CdAl5 (space group P2/m), (001) surface, 14.4 Å film by PET-OMAD-S (machine-learned potential) → surface energy 0.93 J/m²
PtNiSi (space group I4̄m2, #119) by DFT (r2SCAN) → density of states within about 0.2 eV of the Fermi level 0.482 states/eV per atom, mean Fermi velocity 5.874 10⁵ m/s